Simulation summary

NiCoRuSi6 [#107], at 4.5 GPa by rVV10 => density of states within about 0.2 eV of the Fermi level 0.368 states/eV per atom
Ni2NCl [C2], on the lattice of Cu2NCl by DFT (PBEsol) => density of states within about 0.2 eV of the Fermi level 0.903 states/eV per atom, mean Fermi velocity 2.078 10⁵ m/s, spin polarisation near the Fermi level 3.50 %, largest spin moment on one atom 0.221 μB
TaS2, sheet, +2% biaxial strain in its plane by PBEsol+SOC => density of states within about 0.2 eV of the Fermi level 0.726 states/eV per atom, energy relative to the unstrained cell 11.82 meV/atom, mean in-plane stress, positive in tension 3.030 N/m
Zr2RuPtNi2Si4 [C222] by DFT (r2SCAN) => density of states within about 0.2 eV of the Fermi level 0.449 states/eV per atom
HfTiV2Si4 [Pm] by PW91 => density of states within about 0.2 eV of the Fermi level 0.637 states/eV per atom
Y2InGa5 [I4/mmm], on the lattice of Y2Al5In by DFT (PBE) (remark: doubtful) => density of states within about 0.2 eV of the Fermi level 0.379 states/eV per atom
CuAuF2 [#160], at 1.5 GPa by DFT (PBE) (remark: doubtful) => density of states within about 0.2 eV of the Fermi level 0.744 states/eV per atom, spin polarisation near the Fermi level -58.49 %
AlNbTiC [#164] by DFT (r2SCAN) => density of states within about 0.2 eV of the Fermi level 0.288 states/eV per atom
In2NP [P-6m2] by optB88-vdW (remark: doubtful) => density of states within about 0.2 eV of the Fermi level 0.215 states/eV per atom
Zr2NbO6 [#71], -0.8% biaxial strain in the (001) plane by LAK => density of states within about 0.2 eV of the Fermi level 0.682 states/eV per atom, energy relative to the unstrained cell 1.973 meV/atom, mean in-plane stress, positive in tension -3.242 GPa
AlCuAg2 [#156], +1.6% uniaxial strain along [11-20] by SCAN => density of states within about 0.2 eV of the Fermi level 0.199 states/eV per atom
RuNiGe4 [R-3m], on the lattice of RuNiSi4 by DFT (PBEsol) => density of states within about 0.2 eV of the Fermi level 0.352 states/eV per atom